Calculated properties

Sr₅Mo₂N₇ [P1̄] / r2SCAN meta-GGA / total magnetic moment per atom 0.0 μ_B/atom
ZrZnIn [Cmmm] / r2SCAN meta-GGA / total magnetic moment per atom 0.0 μ_B/atom
Sr₃Ta₄O₁₂ [Im3̄] / r2SCAN+rVV10 / total magnetic moment per atom 0.0 μ_B/atom
niobium subcarbide [P3̄m1] / r2SCAN+D4 / total magnetic moment per atom 0.0 μ_B/atom
Y₂GeTe₄ [Fd3̄m] / r2SCAN+rVV10 / total magnetic moment per atom 0.0 μ_B/atom
Y₅Mo₂O₁₂ [C2] / r2SCAN+U+rVV10 / total magnetic moment per atom 0.1 μ_B/atom
PmNiSi₃ [I4mm] / r2SCAN meta-GGA (remark: 4f moments left out) / total magnetic moment per atom 0.0 μ_B/atom
HgZnS2 [I-42d] / r2SCAN meta-GGA / total magnetic moment per atom 0.0 μ_B/atom
Ta₄SeS [P4mm] / r2SCAN+D4 / total magnetic moment per atom 0.0 μ_B/atom
Ag₄Bi₂O₅ [Pnna] / r2SCAN+rVV10 / total magnetic moment per atom 0.0 μ_B/atom
Zr2Al4C5 [R-3m] / r2SCAN meta-GGA / total magnetic moment per atom 0.0 μ_B/atom
Ca₁₆Zr₁₅RuO₄₈ [P1̄] / r2SCAN0 (remark: the magnetic order is undecided) / total magnetic moment per atom 0.0 μ_B/atom
CePd₂Sn₂ [P2₁/m] / r2SCAN meta-GGA (remark: the magnetic order is undecided) / total magnetic moment per atom 0.2 μ_B/atom
CuAu-I-type Ga₂SbAs / r2SCAN+rVV10 / total magnetic moment per atom 0.0 μ_B/atom
Cu₂ZnSiTeS₃ [Cm] / HSE06+D3 / total magnetic moment per atom 0.0 μ_B/atom
HfZr₃N₂ [Amm2] / r2SCAN meta-GGA / total magnetic moment per atom 0.0 μ_B/atom